First-principles data

With DFT-HSE06, we obtain for monoclinic SrCa3Ru2Ga2 (Cm) an average volume per atom of 30 Å³/atom.
With HSEsol, we obtain for tetragonal HfPd2In (P4/mmm) (under uniaxial strain of -1.5% in the [100] direction) an average volume per atom of 18 Å³/atom.
With DFT-HSE06, we obtain for monoclinic WTiSn2Se8 (C2/m) (remark: doubtful: it includes the strain energy of another functional's geometry) a ΔH_f of -0.5 eV/atom.
With SevenNet-l3i5 (machine-learned potential), we obtain for Rh21CoPt2 (Immm) (remark: without LO-TO splitting) a highest Γ-point phonon frequency of 229 cm⁻¹.
Calculations on tetragonal MnNi6Ga (P4/mmm) with rMS-RPBEl yield a magnetization M of 0.8 μB/atom.
Calculations on Ta3ReS6Se2 (Imm2) (+1.5% biaxial strain in the (010) plane) with HISS yield a N(E) within ~0.4 eV of E_F of 0.279 states/eV per atom.
Calculations on tetragonal Fe5PtCoNi3 (P4mm) ((001) plane strained biaxially by -1.6%) with MGGAC yield a N(E) within ~0.2 eV of E_F of 0.666 states/eV per atom, a spin polarisation in the vicinity of the Fermi level of -60.04 % and a largest single-site spin moment (m_max) of 2.979 μB.
With HISS, we obtain for C14H18Ag2Cl4N2 (C2/m) (-3% biaxial strain in the (001) plane) a computed bandgap of 1.5 eV.
With DFT-r2SCAN, we obtain for trigonal VMoSiC3 (P3m1) an average volume per atom of 12 Å³/atom.
Calculations on W3MoO12 (Pmm2) (-1% biaxial strain in the (010) plane) with DFT-r2SCAN yield a d_max from Mo to its first coordination shell of 1.890 Å and a strain perpendicular to the (010) plane of 0.823 %.
Calculations on orthorhombic HoSCl (Pmmn) with r2SCAN-L yield a hole effective mass (harmonic mean over directions) of 0.519 mₑ and a largest single-site spin moment (m_max) of 3.778 μB.
With SevenNet-l3i5 (machine-learned potential), we obtain for orthorhombic MnFe3Pd3Ni (Pmm2) ((001) plane strained biaxially by +0.8%) an average volume per atom of 13 Å³/atom.
Calculations on cubic Fe8Co4SiGe3 (P-43m) with DFT-HSE06 (remark: doubtful) yield an average volume per atom of 12 Å³/atom.
With DFT-PBEsol, we obtain for tetragonal BeAg2GeS4 (I-42m) (lattice fixed to that of BeAg2SnS4) an elastic stiffness c33 of 92.69 GPa, an elastic stiffness c44 of 34.94 GPa, a ν_VRH of 0.294, a longitudinal wave speed c_L in a polycrystal of 4.588 km s⁻¹, a polycrystalline shear wave velocity of 2.479 km s⁻¹ and a Θ_D (elastic) of 301.0 K.
Calculations on monoclinic Ca2Y3TiO8 (Cm) with MACE-MPA-0 (machine-learned potential) yield a ΔH_f of -3.3 eV/atom.
With TM, we obtain for HfZr2VTe8 (P2/m) a magnetization M of 0.1 μB/atom.
With DFT-r2SCAN, we obtain for trigonal In3Ga2BP6 (P3m1) (lattice fixed to that of In3Ga2BAs6) a mean nearest-neighbour distance of 2.408 Å and an avg. 1NN shell distance (P site) of 2.498 Å.
With MS2, we obtain for tetragonal AuInGeSe4 (I-4) (remark: doubtful) a hole effective mass (harmonic mean over directions) of 0.288 mₑ.
With DFT-HSE06, we obtain for Al5SiS4 (I4/m) a N(E) within ~0.2 eV of E_F of 0.209 states/eV per atom.
With DFT-HSE06, we obtain for monoclinic Ca5MgTe5S (Cm) ((100) plane strained biaxially by -1.5%) (remark: doubtful) an electron effective mass of 0.36 mₑ.
With r2SCAN-L, we obtain for tetragonal ScPt2Hg (P4/mmm) a ΔH_f of -0.6 eV/atom.
Calculations on monoclinic Zr4HfWN6 (C2/m) with AM05 yield a N(E) within ~0.4 eV of E_F of 0.325 states/eV per atom.
Calculations on orthorhombic CaNi2Pd2Pb6 (Amm2) with PET-OMat-S (machine-learned potential) yield a minimum optical phonon frequency ω_min at the Γ point (imaginary modes negative) of 36.46 cm⁻¹.
With r2SCAN+rVV10+SOC, we obtain for tetragonal MgHg2ZnTe4 (P-4m2) (under uniaxial strain of +0.5% in the [001] direction) a hole effective mass (harmonic mean over directions) of 0.108 mₑ.
With TASK, we obtain for tetragonal Ga4AlP5 (I-4m2) (external pressure of 4.5 GPa) (remark: doubtful) a refractive index at 193 nm of 2.300.
Calculations on tetragonal CaRu2BPb2 (P4/mmm) with PET-OMAD-S (machine-learned potential) yield a bulk modulus B_0 of 97 GPa.
When Mg3N2 (Ia-3) is measured, the formation enthalpy is -461.2 kJ/mol (298 K). With DFT (LDA), we obtain for Mg3N2 (R-3c) (remark: doubtful: it includes the strain energy of another functional's geometry) a ΔH_f of -1.0 eV/atom.
Calculations on tetragonal Lu6Cu2ZnAg3 (I4mm) with DFT-PBEsol yield an average volume per atom of 20 Å³/atom.
Calculations on tetragonal SrPt3B (P4mm) with WC (remark: doubtful: it includes the strain energy of another functional's geometry) yield a ΔH_f of -0.7 eV/atom.
Calculations on rhombohedral Ba2LaTaO6 (R-3) ((11-20) plane strained biaxially by -0.5%) with DFT-PBEsol yield an average volume per atom of 16 Å³/atom.
With DFT-HSE06, we obtain for hexagonal SrAu3Ga2 (P6/mmm) a N(E) within ~0.2 eV of E_F of 0.347 states/eV per atom.
With DFT-PBEsol, we obtain for rhombohedral In6MoO12 (R-3) an electron effective mass of 0.26 mₑ.